Calculated properties

La2 Na1 Se3 [P3̄m1] by vdW-DF3-opt2 → ΔEf -1.84 eV per atom
Li1 Mn1 Ni2 [Fm3̄m] by MACE-MPA-0 (machine-learned potential) → ΔEf -0.04 eV per atom
MgMn3SeTe3 [Amm2] by GAM (remark: not the ground state; doubtful: it includes the strain energy of another functional's geometry) → ΔEf -0.41 eV per atom
Pt1 S8 Sn2 Ta1 [P2/m] by r²SCAN+rVV10 → ΔEf -0.66 eV per atom
Ca5 Cd4 Pd1 [P4/mmm] by PET-OMAD-S (machine-learned potential) → ΔEf -0.42 eV per atom
Ga2 Hf6 Si1 [P4/mmm] by r2SCAN meta-GGA → ΔEf 0.03 eV per atom
F1 Hg1 [P6₃mc] by SevenNet-l3i5 (machine-learned potential) (remark: doubtful: it includes the strain energy of another functional's geometry) → ΔEf -0.93 eV per atom; vs experiment: Hg2F2 (tetragonal, I4/mmm): formation enthalpy = -492 kJ/mol (298 K)
ordered ZrTe₁.₂₅S₀.₇₅ [Cm] by DFT-LDA (remark: doubtful: it includes the strain energy of another functional's geometry) → ΔEf -1.15 eV per atom
C₅H₁₀N₁₀O₂ [P1̄] by r²SCAN+D3(BJ) → ΔEf 0.06 eV per atom
ordered ZrSnS₃.₅Se₀.₅ [P3m1] by vdW-DF3-opt2 (remark: doubtful: it includes the strain energy of another functional's geometry) → ΔEf -1.09 eV per atom
Hf1 Se6 Ti1 V1 [Cm] by rev-vdW-DF2 → ΔEf -1.03 eV per atom
ordered Zr₀.₅Ti₀.₅S₂ [C2/m] by DFT (PBEsol) → ΔEf -1.34 eV per atom
Co1 Mo5 [C2/m] by MACE-MPA-0 (machine-learned potential) → ΔEf 0.28 eV per atom
Al1 As1 P1 Sc1 [Cm] by SCAN+rVV10 → ΔEf -0.84 eV per atom
Ba3 Fe2 Ru1 Se9 [P3̄m1] by DFT (PBEsol) → ΔEf -0.78 eV per atom
Bi6 O8 S1 [R3̄] by r2SCAN meta-GGA (remark: doubtful: it includes the strain energy of another functional's geometry) → ΔEf -1.19 eV per atom
Cu1 Ir4 V4 Zn3 [I4mm] by SevenNet-0 (machine-learned potential) → ΔEf -0.37 eV per atom
Ge2 O6 Sn1 Ti1 [Fm3̄m] by r2SCAN meta-GGA → ΔEf -1.62 eV per atom
Al1 Li2 [Cmcm] by WC → ΔEf -0.11 eV per atom
Cd1 S2 Sn4 Te3 [I4/mmm] by r²SCAN+SOC (remark: doubtful: it includes the strain energy of another functional's geometry) → ΔEf -0.29 eV per atom
Pb3 S4 Se4 W1 [R3m] by r2SCAN meta-GGA → ΔEf -0.36 eV per atom
C₄H₆N₆O₃ [C2/c] by PBEsol+D3(BJ) (remark: doubtful: it includes the strain energy of another functional's geometry) → ΔEf -0.32 eV per atom
C1 Ta1 [F4̄3m] by MACE-MPA-0 (machine-learned potential) → ΔEf -0.09 eV per atom; vs experiment: C1 Ta1 (NaCl type, Fm-3m): formation enthalpy = -34.2 kcal/mol (298 K)
Ag3VSe4 [Ima2] by r2SCAN meta-GGA (remark: doubtful: it includes the strain energy of another functional's geometry) → ΔEf -0.25 eV per atom